HSE06 on r²SCAN+rVV10 geometries run on (111) slab in vacuum with 2 cation layers cleaved from bulk cubic HfO2 (space group P-43m), pristine surface (remark: not checked against measurements; the film left that phase as it relaxed, and what it became depends on the search; the k-mesh can miss a band edge) finished: ionisation energy (mean of both faces) = 7.86 eV, electron affinity E_vac − E_C (avg. of both sides) = 1.69 eV, calculated band gap (counting any surface states) = 6.16 eV
r²SCAN+rVV10 run on Mn 4-atom cluster supported on TiN(111) with a complete NH layer occupying the next layer of N sites, putative global minimum, unreacted with the surface (remark: this method missed its lab check; rests on an intact structure that is metastable against reacting with the surface; an idealized termination) finished: energy gain per atom on clustering of isolated adatoms (positive if clustering is favorable) = 0.03 eV, E_(N−1) + E_1 − E_N (adsorbed clusters and isolated adatom) = -0.10 eV, average energy per atom needed to remove all atoms of the cluster from the surface to vacuum as free atoms = 2.32 eV, E_frag (2 + 2 atoms, fragments adsorbed) = -0.20 eV